{"formula": "CdRuNi₂C", "sg": "P4/mmm", "xc": "hybrid DFT (HSE06)", "calculated band gap Eg [eV]": 0.00}
{"formula": "Lu₃CoO", "sg": "R3̄c", "xc": "DFT (PBEsol)", "calculated band gap Eg [eV]": 0.00}
{"formula": "TiSn₃SSe₇", "sg": "Pm", "case": "-2.4% biaxial strain in the (001) plane", "xc": "HSE06+D3(BJ)", "calculated band gap Eg [eV]": 0.00}
{"formula": "V₃Se₄", "sg": "P1̄", "case": "+0.75% uniaxial strain along [001]", "xc": "PBEsol+DMFT", "calculated band gap Eg [eV]": 0.00}
{"formula": "Rh₁₀SnGe₅", "sg": "Pm", "case": "+3% biaxial strain in the (001) plane, other dimensions held", "xc": "hybrid DFT (HSE06)", "calculated band gap Eg [eV]": 0.00}
{"formula": "Pd₇Au₂", "sg": "P3̄1m", "xc": "DFT (r2SCAN)", "calculated band gap Eg [eV]": 0.00}
{"formula": "Co₂B₃", "sg": "P6₃/mmc", "xc": "HISS", "calculated band gap Eg [eV]": 0.00}
{"formula": "Ge₂CuS₃", "sg": "P3̄m1", "xc": "hybrid DFT (HSE06)", "calculated band gap Eg [eV]": 0.00}